DFT results

[PBEsol+D3(BJ)] ordered In0.4Al0.6P(100) surface in C2, #5, film 17.8 angstroms in thickness: electron affinity = 3.46 eV